Task: estimate the HSE06 result for a tantalum dopant on an aluminum site in zinc blende AlAs (space group F-43m) (neutral, 2 unpaired electrons).
Answer: isotropic on-site force constant of Ta 14.6 eV/Å²